First-principles data

* neptunium(VI) oxide (NpO3) [I4/mcm]: HSE06 hybrid DFT calculated direct band gap 3.60 eV, ρ 6.58 g/cm³
* F|Si1Ge2Si1|F at +3% strain with 10.5×10¹² electrons per cm²: LDA (charged gate) Stark shift of E_g -42 meV
* sodium aluminum tetrafluoride (NaAlF4) [C2]: r2SCAN meta-GGA net magnetization 0.00 μB/atom
* half-Heusler RuTiSb: r2SCAN meta-GGA ρ 7.82 g/cm³, signed distance to the hull of all other phases (positive above) 92 meV atom⁻¹, energy of cohesion 5.04 eV per atom, electronic density of states at the Fermi level N(E_F) 0.99 per eV per atom
* ZnTeO4 [P21/c], (11-1) face: band alignment in G0W0 (on r2SCAN's bands) IP (G0W0, most stable surface) 9.04 eV, G0W0 electron affinity 6.19 eV
* CuPbI3 [P3m1]: HSE06 hybrid DFT calculated direct band gap 2.11 eV
* CrUO9S [P-1], (110) face: r2SCAN+rVV10 ionization energy (IE) calculated with a semilocal XC functional 8.58 eV, χ (semilocal DFT) 6.53 eV
* AsTe3 [P2/m], no spin: r2SCAN+rVV10 ρ 5.92 g/cm³, energy of cohesion 2.56 eV per atom